Compound & Symmetry & Method & Result & measured \\
\hline
Ag3AlO4 & P-43n & r²SCAN & maximum magnetic moment on an individual atom 0.30 μB; J_s 0.23 T; magnitude of the spin polarisation of the Fermi-level density of states 78 %; lowest energy among non-FM spin configurations, referenced to FM 6 meV per magnetic atom & - \\
ScCoP & Pnma & r²SCAN & maximum magnetic moment on an individual atom 0.99 μB; J_s 0.25 T; magnitude of the spin polarisation of the Fermi-level density of states 13 %; lowest energy among non-FM spin configurations, referenced to FM 29 meV per magnetic atom & - \\
Pd2CuSn & Fm-3m & r²SCAN & theoretical density 10.67 g cm⁻³; decomposition energy ΔE_d (compound minus competing phases) 11 meV/atom; cohesive energy E_c 4.22 eV per atom; N(E_F) 0.36 per eV per atom & Pd2CuSn (cabriite, Pmmm): density 11.1 g/cm³ (directly measured, natural mineral) \\
La2Ir3Si2 & Amm2 & GGA-PBE & decomposition energy ΔE_d (compound minus competing phases) 39 meV/atom & - \\
FeTa4S8 & P6_3/mmc & r²SCAN & ΔE_f -1.17 eV per atom & - \\
KRh2PS & Pnma & r2SCAN+rVV10 & net magnetic moment μ 0.00 μB/atom & - \\
Lu3O3ICl2 & C2/m & r2SCAN+rVV10 & V/N 20.1 Å³ per atom & - \\
Ac2MgFeO6 & C2/m & r2SCAN+U & ΔE_f -2.99 eV per atom & - \\
K2NaInAs2 & Ibam & GGA-PBE & ΔE_f -0.50 eV per atom & - \\
Pb6Al2Ge6O21 & P321 & r2SCAN+rVV10 & G-modulus 33 GPa; Young's modulus of elasticity 81 GPa & - \\
LaGaOS2 & Pbcm & r²SCAN & theoretical density 5.16 g cm⁻³; cohesive energy E_c 5.26 eV per atom & - \\
PdPS & C2/c & r²SCAN & net magnetic moment μ 0.00 μB/atom & - \\
TlCl3 & C2/m & r²SCAN & V/N 29.7 Å³ per atom & - \\
RbScInSe3 & C2/m & PBEsol, harmonic & softest optical mode frequency at q = 0 in GGA-PBEsol (negative if unstable) 43 cm-1; PBEsol maximum zone-center phonon frequency without the nonanalytic term 263 cm-1; lowest cell-doubling zone-boundary phonon frequency from PBEsol (imaginary frequencies given as negative) 16 cm-1; GGA-PBEsol frequency of the leading phonon instability (negative, 0 if absent) 0 cm-1; highest phonon frequency calculated with PBEsol 273 cm-1; PBEsol mean phonon frequency ⟨ω⟩ 127 cm-1 & - \\
RbKP2O6 & C2 & r²SCAN & net magnetic moment μ 0.00 μB/atom & - \\
NiSeO4 & Cmcm & PBE+U & theoretical density 4.49 g cm⁻³ & density 4.808 g/cm³ (NiSO4 type, 298 K, X-ray density, X-ray powder diffraction) \\
La2SnTe3 & P42/nmc & r2SCAN+rVV10 & V/N 31.6 Å³ per atom & - \\
Lu6RuTe2 & P-62m & GGA-PBE & V/N 25.3 Å³ per atom & - \\
PtC6Te2 & P-3m1 & r2SCAN+rVV10 & net magnetic moment μ 0.00 μB/atom & - \\
Ba4O(IO6)(OH) & Amm2 & an optimally tuned hybrid (PBE-based, with a spin-orbit correction) & calculated difference between the minimum direct gap and the fundamental gap with the optimally tuned hybrid functional 0.18 eV & - \\
Cu2ZnI4 & P-42m & r2SCAN+rVV10 & ΔE_f -0.39 eV per atom & - \\
GaTaO4 & P2_1 & HSEsol & ΔE_f -2.56 eV per atom & - \\
MoTe & P6_3/m & r2SCAN+rVV10 & net magnetic moment μ 0.00 μB/atom & - \\
CsSiF5 & Cmc2_1 & GGA-PBE & ΔE_f -3.14 eV per atom & - \\